At the LAK + Landauer transport level, the (22-45)[1-100] STGB in hcp Hf (remark: the same calculation in r2SCAN missed its lab check; may depend on the cell's size) shows an areal resistance of 3.63 fΩ m², an average probability of electron reflection of 65.5 % and an area-normalised Landauer conductance, G/A of 0.1805 ×10¹⁵ S/m². At the transition-state theory on rev-vdW-DF2//r2SCAN+rVV10 level, MoCl5 adsorbed on bare W(110) surface (A = 1.13 nm², P = 10 Pa) (remark: this method missed its lab check on desorption; a lower, reacted state exists; its electronic state is in doubt) shows a log10 of the equilibrium fractional coverage by the intact molecule at 250 °C, ignoring reactions of 0.0.